First-principles data

InZn₂Ni [Cmcm, #63] was studied in r²SCAN, where its reflectance (450 nm) equals 63 %, its reflectance (550 nm) equals 60 %, its reflectance (633 nm) equals 63 % and its reflectance (650 nm) equals 64 %.

Within r²SCAN, NiAsTe [Pmn2₁, #31] is found to have a reflectance (450 nm) of 56 %, a reflectance (550 nm) of 55 %, a reflectance (633 nm) of 56 % and a reflectance (650 nm) of 56 %.

Mo₆W₃V₂Ta [Cmmm, #65] was studied in r²SCAN, where its reflectance (450 nm) equals 59 %, its reflectance (550 nm) equals 57 %, its reflectance (633 nm) equals 60 % and its reflectance (650 nm) equals 61 %.

Cu₂Pd₂Ti [C2/m, #12] was studied in r²SCAN, where its reflectance (450 nm) equals 56 %, its reflectance (550 nm) equals 55 %, its reflectance (633 nm) equals 55 % and its reflectance (650 nm) equals 56 %.

PtLa₅Ge₂ [Pbam, #55] was studied in r²SCAN, where its reflectance (450 nm) equals 45 %, its reflectance (550 nm) equals 50 %, its reflectance (633 nm) equals 53 % and its reflectance (650 nm) equals 54 %.

Within r²SCAN, YPdAuIn [F-43m] is found to have a reflectance (450 nm) of 26 %, a reflectance (550 nm) of 67 %, a reflectance (633 nm) of 73 % and a reflectance (650 nm) of 74 %.

Within r²SCAN, RhPdGe [Pnma] is found to have a reflectance (450 nm) of 49 %, a reflectance (550 nm) of 53 %, a reflectance (633 nm) of 53 % and a reflectance (650 nm) of 53 %.

Within r²SCAN, Zn₉Au₆Ca₂ [P6/mmm, #191] is found to have a reflectance (450 nm) of 66 %, a reflectance (550 nm) of 70 %, a reflectance (633 nm) of 77 % and a reflectance (650 nm) of 77 %.

Pt₉ZrHf₂ [P4/mmm, #123] was studied in r²SCAN, where its reflectance (450 nm) equals 59 %, its reflectance (550 nm) equals 53 %, its reflectance (633 nm) equals 62 % and its reflectance (650 nm) equals 62 %.

Within r²SCAN, Sn₄Ga₃MgSr₂ [P4̄m2, #115] is found to have a reflectance (450 nm) of 61 %, a reflectance (550 nm) of 62 %, a reflectance (633 nm) of 57 % and a reflectance (650 nm) of 56 %.

Within r²SCAN, ordered SrRh₂Sn₀.₅Ge₁.₅ [P4̄m2, #115] is found to have a reflectance (450 nm) of 45 %, a reflectance (550 nm) of 52 %, a reflectance (633 nm) of 60 % and a reflectance (650 nm) of 62 %.

Within r²SCAN, AlAu₂Cu₃ [Cmmm, #65] is found to have a reflectance (450 nm) of 51 %, a reflectance (550 nm) of 65 %, a reflectance (633 nm) of 83 % and a reflectance (650 nm) of 85 %.

Within r²SCAN, RhV₈ [I4/mmm, #139] is found to have a reflectance (450 nm) of 54 %, a reflectance (550 nm) of 57 %, a reflectance (633 nm) of 62 % and a reflectance (650 nm) of 63 %.

Within r²SCAN, Au₂Ag₃Ba [P6/mmm, #191] is found to have a reflectance (450 nm) of 57 %, a reflectance (550 nm) of 64 %, a reflectance (633 nm) of 66 % and a reflectance (650 nm) of 66 %.

Within r²SCAN, Ca2Zn3In [Cm] is found to have a reflectance (450 nm) of 59 %, a reflectance (550 nm) of 67 %, a reflectance (633 nm) of 67 % and a reflectance (650 nm) of 66 %.

La2Ir5P3 [Ibam] was studied in r²SCAN, where its reflectance (450 nm) equals 40 %, its reflectance (550 nm) equals 48 %, its reflectance (633 nm) equals 51 % and its reflectance (650 nm) equals 52 %.

Sn₄MoHf [I4/mcm, #140] was studied in r²SCAN, where its reflectance (450 nm) equals 55 %, its reflectance (550 nm) equals 54 %, its reflectance (633 nm) equals 55 % and its reflectance (650 nm) equals 56 %.

ZnAu₆La₂ [P3̄m1, #164] was studied in r²SCAN, where its reflectance (450 nm) equals 53 %, its reflectance (550 nm) equals 63 %, its reflectance (633 nm) equals 64 % and its reflectance (650 nm) equals 64 %.

BaGa7 [C2/m] was studied in r²SCAN, where its reflectance (450 nm) equals 68 %, its reflectance (550 nm) equals 69 %, its reflectance (633 nm) equals 69 % and its reflectance (650 nm) equals 69 %.

Within r²SCAN, AlNi₄Y₄ [C2/m, #12] is found to have a reflectance (450 nm) of 54 %, a reflectance (550 nm) of 56 %, a reflectance (633 nm) of 57 % and a reflectance (650 nm) of 57 %.

Ga₂ZnAg₈ [C2/m, #12] was studied in r²SCAN, where its reflectance (450 nm) equals 70 %, its reflectance (550 nm) equals 76 %, its reflectance (633 nm) equals 78 % and its reflectance (650 nm) equals 79 %.

Within r2SCAN+rVV10, ZrCuTlTeS₂ [Cmcm, #63] is found to have a reflectance (450 nm) of 36 %, a reflectance (550 nm) of 38 %, a reflectance (633 nm) of 39 % and a reflectance (650 nm) of 39 %.

Within r2SCAN+rVV10, AgTe₅ [Cmcm, #63] is found to have a reflectance (450 nm) of 83 %, a reflectance (550 nm) of 83 %, a reflectance (633 nm) of 83 % and a reflectance (650 nm) of 82 %.

Within r²SCAN, Cu₄Sc₃Ge₂ [P6̄2m, #189] is found to have a reflectance (450 nm) of 51 %, a reflectance (550 nm) of 50 %, a reflectance (633 nm) of 50 % and a reflectance (650 nm) of 50 %.

Within r2SCAN+rVV10, CuSrBaTe₃ [Cmcm, #63] is found to have a reflectance (450 nm) of 23 %, a reflectance (550 nm) of 17 %, a reflectance (633 nm) of 12 % and a reflectance (650 nm) of 11 %.

Within r²SCAN, YGa5Al [P4/mmm] is found to have a reflectance (450 nm) of 79 %, a reflectance (550 nm) of 77 %, a reflectance (633 nm) of 76 % and a reflectance (650 nm) of 76 %.

Within r²SCAN, Ca2MgPd2 [P4/mbm] is found to have a reflectance (450 nm) of 48 %, a reflectance (550 nm) of 63 %, a reflectance (633 nm) of 67 % and a reflectance (650 nm) of 68 %.

Within r²SCAN, AgPtPd [P3m1, #156] is found to have a reflectance (450 nm) of 58 %, a reflectance (550 nm) of 65 %, a reflectance (633 nm) of 69 % and a reflectance (650 nm) of 70 %.

Within r²SCAN, AuPdMg₂ [Fm3̄m, #225] is found to have a reflectance (450 nm) of 68 %, a reflectance (550 nm) of 61 %, a reflectance (633 nm) of 77 % and a reflectance (650 nm) of 80 %.

Within r²SCAN, ZrPtAu [Cmcm] is found to have a reflectance (450 nm) of 47 %, a reflectance (550 nm) of 45 %, a reflectance (633 nm) of 41 % and a reflectance (650 nm) of 40 %.

Zn₁₁PtY [C2/m, #12] was studied in r²SCAN, where its reflectance (450 nm) equals 56 %, its reflectance (550 nm) equals 58 %, its reflectance (633 nm) equals 66 % and its reflectance (650 nm) equals 67 %.

Ru₄CoZr₅ [P4/mmm, #123] was studied in r²SCAN, where its reflectance (450 nm) equals 49 %, its reflectance (550 nm) equals 49 %, its reflectance (633 nm) equals 53 % and its reflectance (650 nm) equals 53 %.